We ran PBEsol on rescaled r2SCAN geometries on P trapped at a vacancy of Si in NiSi in Pnma (P next to 6 Ni and 2 Si) (remark: not checked against measurements) and found that its binding energy of interstitial P to the vacancy (positive if they attract, without zero-point energy) is 4.52 eV and its binding energy of interstitial P to the vacancy (positive if they attract, with zero-point energy from r2SCAN) is 4.53 eV.

When the P–vacancy complex in Ru in P6₃/mmc, #194 (P coordinated by 12 Ru) is calculated with r²SCAN (remark: not checked against measurements; the small cell strains the interstitial, raising its energy), the binding energy of interstitial P to the vacancy (positive if they attract, without zero-point energy) is 5.82 eV and the binding energy of interstitial P to the vacancy (positive if they attract, with zero-point energy) is 5.89 eV.

When the V_Al–P complex in TiAl in P4/mmm, #123 (P adjacent to 8 Ti and 4 Al) is calculated with PBEsol on rescaled r2SCAN geometries (remark: not checked against measurements; run without spin, though r2SCAN would give the crystal moments), the binding energy of interstitial P to the vacancy (positive if they attract, without zero-point energy) is 4.29 eV and the binding energy of interstitial P to the vacancy (positive if they attract, with zero-point energy from r2SCAN) is 4.33 eV.

When the V_Al–P complex in Al₃Sc in Pm-3m, #221 (P adjacent to 4 Sc and 8 Al) is calculated with PBEsol on rescaled r2SCAN geometries (remark: not checked against measurements), the binding energy of interstitial P to the vacancy (positive if they attract, without zero-point energy) is 3.32 eV and the binding energy of interstitial P to the vacancy (positive if they attract, with zero-point energy from r2SCAN) is 3.35 eV.

We ran RPBE on rescaled r2SCAN geometries on the P–vacancy complex in Rh in Fm-3m, #225 (P coordinated by 12 Rh) (remark: not checked against measurements; it has a very soft mode at the vacancy, so its vibrations are rough) and found that its binding energy of interstitial P to the vacancy (positive if they attract, with zero-point energy from r2SCAN) is 2.51 eV.

When P trapped at a vacancy in Cu in Fm-3m (P next to 12 Cu) is calculated with r²SCAN (remark: not checked against measurements), the binding energy of interstitial P to the vacancy (positive if they attract, without zero-point energy) is 3.48 eV and the binding energy of interstitial P to the vacancy (positive if they attract, with zero-point energy) is 3.52 eV.